DFT results

DFT (r2SCAN) predicts that ferroelectric LiTaO3 (R3c) has a mean on site force constant (Li) of 49 N/m, a mean on site force constant (Ta) of 521 N/m and a mean on site force constant (O) of 232 N/m. r²SCAN+rVV10 gives Mg4MnTe4S (I-4, #82) a mean on site force constant (Mg) of 86 N/m, a mean on site force constant (Mn) of 94 N/m, a mean on site force constant (Te) of 98 N/m and a mean on site force constant (S) of 114 N/m.